Calculated properties

crystal  system  method  remark  result
a-In–Ga–Zn–O with cation ratio In:Ga:Zn = 1:4:1  O atom (bonded to 2 Ga and 1 Zn at 1.83 to 2.07 Å), defect-free, quenched sample 3  LAK on r²SCAN geometries  such values missed their lab check; a learned potential made the glass  C_Q (e²qQ/h) of ¹⁷O 5.58 MHz
a-Ga-Zn-O (cation ratio Ga:Zn = 5:1)  O atom (bonded to 2 Ga and 1 Zn; 2.69 Å from the defect) at an O vacancy holding two H (charge 0; as two H on metals; the missing O was bonded to 2 Ga and 1 Zn; nearest metals Ga at 1.7 Å, Ga at 1.9 Å, Zn at 2.0 Å, Ga at 3.0 Å and Ga at 3.2 Å)  r²SCAN  such values missed their lab check; a learned potential made the glass  C_Q (e²qQ/h) of ¹⁷O 5.40 MHz; EFG tensor asymmetry 0.28